Simulation summary

Within LAK on r2SCAN geometries, an In atom (neighbours O at 2.12, 2.17, 2.18, 2.18, 2.24 and 2.24 Å; nearest metal Zn at 2.88 Å; 3.36 Å from the defect) at interstitial H (charge 0; as H on metal; nearest metals Zn at 1.7 Å, In at 2.5 Å, Zn at 3.1 Å, In at 3.1 Å and In at 3.3 Å) in amorphous multicomponent oxide with In, Ga and Zn cations in a mole ratio of 5:1:6 (remark: a learned potential made the glass; the structure isn't a minimum in HSE06; the isotropic part lacks core polarization; this form is never the stable one in HSE06) is found to have an isotropic ¹¹⁵In hyperfine coupling of -57.0 MHz, a principal ¹¹⁵In hyperfine value (smallest in size) of -54.7 MHz, a principal ¹¹⁵In hyperfine value (middle in size) of -56.1 MHz and a principal ¹¹⁵In hyperfine value (largest in size) of -60.0 MHz. An In atom (neighbours O at 2.09, 2.13, 2.17 and 2.20 Å; nearest metal In at 3.14 Å; 2.19 Å from the defect) with the most spin in its sphere at an O vacancy (charge +1; the missing O was bonded to 2 In, 1 Ga and 1 Zn; nearest metals In at 2.1 Å, In at 2.2 Å, Ga at 2.4 Å, Zn at 2.5 Å and In at 3.2 Å) in InGaZnO₄ in the amorphous phase was studied in HSE06 on r2SCAN geometries (remark: not checked against measurements; a learned potential made the glass; this method's Ga and In couplings were 30 to 70% too small in two measured radicals; the isotropic part lacks core polarization; this form is never the stable one in HSE06), where its isotropic ¹¹⁵In hyperfine coupling equals 2667 MHz, its principal ¹¹⁵In hyperfine value (smallest in size) equals 2604 MHz, its principal ¹¹⁵In hyperfine value (middle in size) equals 2609 MHz and its principal ¹¹⁵In hyperfine value (largest in size) equals 2788 MHz. Within r²SCAN, an In atom (neighbours O at 2.11, 2.14, 2.15, 2.21 and 2.48 Å; nearest metal Zn at 3.04 Å; 2.09 Å from the defect) at an O vacancy (charge +1; the missing O was bonded to 3 In and 1 Zn; nearest metals Zn at 1.8 Å, In at 2.1 Å, In at 2.2 Å, In at 2.8 Å and Zn at 3.0 Å) in amorphous multicomponent oxide with In, Ga and Zn cations in a mole ratio of 5:1:3 (remark: not checked against measurements; a learned potential made the glass; it may ionize in a larger cell; this method's Ga and In couplings were 30 to 70% too small in two measured radicals; the isotropic part lacks core polarization; this form is never the stable one in HSE06) is found to have an isotropic ¹¹⁵In hyperfine coupling of 1478 MHz, a principal ¹¹⁵In hyperfine value (smallest in size) of 1443 MHz, a principal ¹¹⁵In hyperfine value (middle in size) of 1446 MHz and a principal ¹¹⁵In hyperfine value (largest in size) of 1545 MHz. An In atom (neighbours O at 2.07, 2.14, 2.15, 2.18 and 2.28 Å; H at 2.30 Å; nearest metal Zn at 2.97 Å; 2.3 Å from the defect) at an O vacancy holding two H (charge +1; as two H on metals; the missing O was bonded to 1 In and 3 Zn; nearest metals Zn at 1.9 Å, Zn at 2.1 Å, Zn at 2.2 Å, In at 2.4 Å and Zn at 3.0 Å) in amorphous ternary oxide containing indium and zinc in a mole ratio of 1 to 3 was studied in LAK on r2SCAN geometries (remark: a learned potential made the glass; the structure isn't a minimum in HSE06; the isotropic part lacks core polarization; this form is never the stable one in HSE06), where its isotropic ¹¹⁵In hyperfine coupling equals -22.2 MHz, its principal ¹¹⁵In hyperfine value (smallest in size) equals -17.4 MHz, its principal ¹¹⁵In hyperfine value (middle in size) equals -24.3 MHz and its principal ¹¹⁵In hyperfine value (largest in size) equals -25.0 MHz. Within HSE06 on r2SCAN geometries, an In atom (neighbours O at 2.13, 2.13, 2.20, 2.24, 2.25 and 2.26 Å; nearest metal Zn at 2.92 Å; 3.12 Å from the defect) at interstitial H (charge 0; as H on metal; nearest metals In at 2.4 Å, Zn at 2.7 Å, Zn at 2.8 Å, Zn at 3.0 Å and In at 3.1 Å) in amorphous In-Ga-Zn oxide (In:Ga:Zn = 3:1:2) (remark: a learned potential made the glass; the structure isn't a minimum in HSE06; this method's Ga and In couplings were 30 to 70% too small in two measured radicals; the isotropic part lacks core polarization; this form is never the stable one in HSE06) is found to have an isotropic ¹¹⁵In hyperfine coupling of -28.4 MHz, a principal ¹¹⁵In hyperfine value (smallest in size) of -27.9 MHz, a principal ¹¹⁵In hyperfine value (middle in size) of -28.3 MHz and a principal ¹¹⁵In hyperfine value (largest in size) of -29.1 MHz. An In atom (neighbours O at 2.10, 2.11, 2.16, 2.17 and 2.21 Å; nearest metal Zn at 3.37 Å; 5.11 Å from the defect) at an O vacancy (charge +1; the missing O was bonded to 3 In; nearest metals In at 2.1 Å, In at 2.2 Å, In at 2.3 Å, Ga at 3.0 Å and Ga at 3.4 Å) in amorphous multicomponent oxide with In, Ga and Zn cations in a mole ratio of 3:2:1 was studied in r²SCAN (remark: not checked against measurements; a learned potential made the glass; it may ionize in a larger cell; this method's Ga and In couplings were 30 to 70% too small in two measured radicals; the isotropic part lacks core polarization; this form is never the stable one in HSE06), where its isotropic ¹¹⁵In hyperfine coupling equals 119 MHz, its principal ¹¹⁵In hyperfine value (smallest in size) equals 117 MHz, its principal ¹¹⁵In hyperfine value (middle in size) equals 117 MHz and its principal ¹¹⁵In hyperfine value (largest in size) equals 123 MHz. Within LAK on r2SCAN geometries, an In atom (neighbours O at 2.06, 2.13, 2.14, 2.16 and 2.31 Å; nearest metal Zn at 3.05 Å; 4.32 Å from the defect) at an O vacancy (charge +1; the missing O was bonded to 2 In and 2 Zn; nearest metals Zn at 1.7 Å, In at 2.1 Å, Zn at 2.3 Å, In at 2.4 Å and In at 3.8 Å) in amorphous multicomponent oxide with In, Ga and Zn cations in a mole ratio of 3:1:1 (remark: not checked against measurements; a learned potential made the glass; it may ionize in a larger cell; the isotropic part lacks core polarization; this form is never the stable one in HSE06) is found to have an isotropic ¹¹⁵In hyperfine coupling of 91.0 MHz, a principal ¹¹⁵In hyperfine value (smallest in size) of 89.0 MHz, a principal ¹¹⁵In hyperfine value (middle in size) of 89.0 MHz and a principal ¹¹⁵In hyperfine value (largest in size) of 97.0 MHz. An In atom (neighbours O at 2.04, 2.07, 2.09 and 2.10 Å; nearest metal Ga at 3.17 Å; 2.56 Å from the defect) at an O vacancy (charge +1; the missing O was bonded to 3 In and 1 Ga; nearest metals In at 1.9 Å, In at 2.1 Å, Ga at 2.4 Å, In at 2.6 Å and In at 3.8 Å) in amorphous ternary oxide containing indium and gallium in a mole ratio of 1 to 1 was studied in r²SCAN (remark: not checked against measurements; a learned potential made the glass; this method's Ga and In couplings were 30 to 70% too small in two measured radicals; the isotropic part lacks core polarization; this form is never the stable one in HSE06), where its isotropic ¹¹⁵In hyperfine coupling equals 94.0 MHz, its principal ¹¹⁵In hyperfine value (smallest in size) equals 88.0 MHz, its principal ¹¹⁵In hyperfine value (middle in size) equals 89.0 MHz and its principal ¹¹⁵In hyperfine value (largest in size) equals 104 MHz.